Simulation summary

- (110) cubic Zr4Zn2O surface in Fd-3m, #227, slab: large: r2SCAN adsorption energy E_ads of H at the r2SCAN level -1.15 eV
- Ni2CuB in C2/m: RPBE (remark: on (001)) C_dl (RPBE) 18.1 μF/cm², PZC (RPBE) -0.27 V
- orthorhombic Co2Mn3O8 in Pmn21, #31: r2SCAN net spin moment 0.23 μB per atom
- orthorhombic CeIrZn2 in Cmcm, #63: r2SCAN bulk modulus B_0 110 GPa
- (201) tetragonal Hf2Ni2Pd surface in P4/mbm, #127: r2SCAN (remark: on (201), with the saddle 0.79 eV below the gas) DFT-r2SCAN reaction barrier for H2O dissociation starting from the free molecule and clean surface 0.00 eV
- Pt9Ga3B4 in P-62c: r2SCAN calculated energy gap 0.00 eV
- CrPd5PtTe2 in I4mm, (001) surface: r2SCAN (remark: on the PtTe side of (001), next to Pt) r2SCAN H2S* dissociation barrier 0.27 eV, transition-state energy E_TS for dissociative adsorption of H2S (r²SCAN) -0.17 eV, adsorption energy ΔE_ads of H2S dissociated into neighboring fragments, calculated with r2SCAN -0.67 eV
- Sr4CaO5 in C2/m: an optimally tuned hybrid with spin-orbit coupling calculated energy gap 5.83 eV